Simulation summary

diamond cubic Si (space group Fd-3m), B on Si's site next to Pt on Si's site, charge +1, C3v symmetry by RPBE at r²SCAN's lattice -> mean B–Si distance over 3 neighbors of the defect B atom in a 64-site cell with one k-point 2.080 Å